{"compound": "the reaction Al(N(CH3)2)* → Al* + N(CH3)2* on Al-terminated Ni2Al3(10-11)", "method": "r²SCAN+rVV10//rev-vdW-DF2", "remark": "the same calculation in rev-vdW-DF2 missed its lab check", "intrinsic activation energy of the surface step, from the adsorbed reactant [eV]": 0.92}
{"compound": "adsorbed CH3CH(CH3)OH → adsorbed CH3CH(CH3)O + adsorbed H on Ru(0001) bearing 1.9 adsorbed chd per nm²", "system": "1.59 nm² cell, chd: 1,3-cyclohexadiene", "method": "optB88-vdW//rev-vdW-DF2", "remark": "the same calculation in rev-vdW-DF2 missed its lab check on clean surfaces' barriers", "intrinsic activation energy of the surface step, from the adsorbed reactant [eV]": 0.59}